At the DFT (PBE) level, a neutral vacancy on the Sc sublattice in Sc₃Al₂GaN₆ (R3) (24-atom cell) shows a cell spin magnetic moment of 3 Bohr magnetons and a max. atomic spin moment m_s of 0.533 Bohr magnetons.
At the DFT (PBEsol) level, a Si-on-P substitution in InGa₂PAs₂ (Cm) (1 in 5) shows a calculated largest gap near E_F of 0.369 eV and a calculated ε(lowest unoccupied) − ε(highest occupied) of 0.000 eV.
At the DFT (LDA) level, the (100) surface of GaAlAs2 (Pmn21) (8.0 Å film) shows an EA of 4.3 eV.
At the optB88-vdW level, the (0001) surface of Nb3Te4 (P63/m) (7.3 Å film) shows a work function Φ of 4.7 eV.
According to DFT (PBEsol), a (110)-oriented surface of beta-Sn (4.1 Å film) has a work function Φ of 4.5 eV. As measured, Sn (A5, I41/amd) has a work function of 4.31 eV (photoelectric).
At the DFT (PBE) level, Ru₂GaP (P2₁) (remark: without LO-TO splitting) shows an ω_max(Γ) of 427 cm-1.
According to DFT (r2SCAN), an Ag-on-Cd substitution in defect chalcopyrite CdAl₂Se₄ (I4̄) (1 in 5) has a cell spin magnetic moment of 0.960 Bohr magnetons and a max. atomic spin moment m_s of 0.159 Bohr magnetons.
According to DFT (r2SCAN), a sheet of InGaSTe has an average in-plane Young's modulus of the sheet of 53.56 N/m.
At the PET-OMat-S (machine-learned potential) level, Co₂NiPt₂CuAl₆ (Pmm2) shows a V/N of 13 Å³/atom.
According to HSE06@PBE, a (100)-oriented surface of ordered Cd₀.₅Hg₀.₅S (Pmn2₁) (6.3 Å film) has an EA of 4.1 eV.
At the WC level, a neutral Nb vacancy in NbGe2 (P3212) (27-atom cell, Nb-rich) (remark: doubtful: it includes the strain energy of another functional's geometry) shows a ΔE_f of 2.8 eV.
At the PW91 level, B2 CoFe (Pm3̄m) shows a density of states N(E) averaged over approximately E_F ± 0.4 eV of 0.786 states/eV per atom, a spin polarisation near the Fermi level of -62.10 % and a max. atomic spin moment m_s of 2.682 Bohr magnetons. In experiments on CoFe (Pm-3m), the ordered moment is 2.9 μB (for Fe, ordered alloy, neutron diffraction and magnetometer).
At the DFT (PBEsol) level, a neutral Ga-on-In antisite (site 1 of 2) in InGa₂N₃ (P3m1) (36-atom cell) shows a mean outward NN displacement Δr around the defect of -0.158 Å and a maximum displacement of a host atom from its unrelaxed position of 0.182 Å.
According to optB88-vdW, Ag₃Cu₃Sn₂ (Pm) has a density of states N(E) averaged over approximately E_F ± 0.4 eV of 0.236 states/eV per atom.
At the SevenNet-l3i5 (machine-learned potential) level, a neutral vacancy on the Zn sublattice in rutile ZnF₂ (24-atom cell, F-rich) shows a ΔE_f of 1.0 eV.
According to DFT (r2SCAN), a (112̄0)-oriented surface of Sn₃Se₂Te (P3̄m1) (4.4 Å film) has an E_vac − E_VBM of 4.9 eV.
According to DFT (PBE), a neutral P-on-Mn antisite in a sheet of MnPS3 (30-atom cell) (remark: not the ground state) has a cell spin magnetic moment of 24 Bohr magnetons and a max. atomic spin moment m_s of 4.118 Bohr magnetons.
At the DFT (PBE) level, a (010)-oriented surface of Ba₂AlAs (Amm2) (5.1 Å film) shows a density of states N(E) averaged over approximately E_F ± 0.2 eV of 1.457 states/eV per atom.
At the PBE+D3(BJ) level, a P-on-O substitution (site 3 of 5) in coesite (SiO₂) (1 in 16) shows a cell spin magnetic moment of 1 Bohr magnetons and a max. atomic spin moment m_s of 0.947 Bohr magnetons.
According to HSE06@PBE, the (110) surface of YAl2N3 (Cmc21) (5.0 Å film) has a calculated E_g^dir of 2.680 eV.
According to vdW-DF-C09, a (101̄0)-oriented surface of L11 NiCu (4.3 Å film) (remark: doubtful: it includes the strain energy of another functional's geometry) has a γ_surf of 2.8 J m⁻².
According to DFT (PBEsol), a (100)-oriented surface of ordered Ta₀.₅Nb₀.₅P (Imm2) (8.3 Å film) has a work function Φ of 4.7 eV.
According to DFT (PBE), the (110) surface of CsRbGeF6 (F-43m) (12.7 Å film) has an E_vac − E_VBM of 8.1 eV.
At the GLLB-SC level, Ge3Si (P63mc) shows a calculated E_gap of 0.4 eV.
According to DFT (PBEsol), a (112̄0)-oriented surface of FeCo₃ (P6̄m2) (7.4 Å film) has a density of states N(E) averaged over approximately E_F ± 0.2 eV of 0.853 states/eV per atom and a max. atomic spin moment m_s of 2.830 Bohr magnetons.
At the DFT (PBE) level, ordered Zr₀.₂₅Ti₀.₇₅O₂ (P1) shows a lattice constant b of 5.669 Å, a unit-cell parameter c of 7.710 Å, a density of 4.037 g cm⁻³ and a mean bond length at the Zr site for 6-fold coordination of 2.082 Å.
At the B3LYP level, a neutral Sc vacancy in ScInO3 (P63/mmc) (30-atom cell) shows a calculated largest gap near E_F of 1.955 eV, a calculated ε(lowest unoccupied) − ε(highest occupied) of 0.000 eV, a cell spin magnetic moment of 3 Bohr magnetons and a max. atomic spin moment m_s of 0.562 Bohr magnetons.
At the r2SCAN+D3(BJ) level, a sheet of Ga2TeSe (P63mc) (4 layers) (remark: doubtful) shows an average electron effective mass of 0.16 m0.
At the r2SCAN+D3(BJ)-ATM level, a (101̄0)-oriented surface of yuanjiangite (AuSn) (3.8 Å film) shows a density of states N(E) averaged over approximately E_F ± 0.2 eV of 0.633 states/eV per atom.
At the DFT (PBEsol) level, CoAlO₃ (R3̄) shows an E_form of -2.0 eV/atom.
According to DFT (PBE), the (11-20) surface of InAlPAs (R3m) (6.1 Å film) (remark: doubtful: it includes the strain energy of another functional's geometry) has a γ_surf of 0.7 J m⁻².
At the PET-OMAD-S (machine-learned potential) level, a neutral Nb-on-Ta antisite (site 1 of 2) in ordered Ta₀.₅Nb₀.₅N (Pmm2) (24-atom cell, from the pure elements) shows a ΔE_f of 0.0 eV.